DFT results

4H-silicon carbide, Asᵢ center, 4H, q = 0, 1 unpaired electron, averaged over crystal directions
functional: PBEsol (partly with r²SCAN force constants) + T-matrix and Boltzmann transport
remark: the same calculation in r2SCAN missed its lab check; leaves out scattering by the defect's spin or reorientation; from a small supercell, whose images affect the defect strongly; rough, as a distortion around the defect is nearly unstable
threshold defect concentration (10% decrease in lattice thermal conductivity κ_lat, 300 K): 9.8e+17 cm⁻³
threshold defect concentration (50% decrease in lattice thermal conductivity κ_lat, 300 K): 2.3e+19 cm⁻³

reaction Co(Me-amd)2* → Co(CH3NC(CH2)NCH3)(Me-amd)* + H* on Si-terminated CoSi2(111) precovered with 5.4 CH3 per nm², 1.49 nm² cell, Me-amd: N,N'-dimethylacetamidinate
functional: r²SCAN+rVV10//rev-vdW-DF2
remark: the same calculation in rev-vdW-DF2 missed its lab check on clean surfaces' barriers; the surface itself rearranges; may be bound too weakly, as this method favours another spin
saddle-point energy with respect to the gaseous reactant: -1.38 eV
difference in gas-referenced transition-state energy between the covered and clean surfaces (covered − clean): 2.27 eV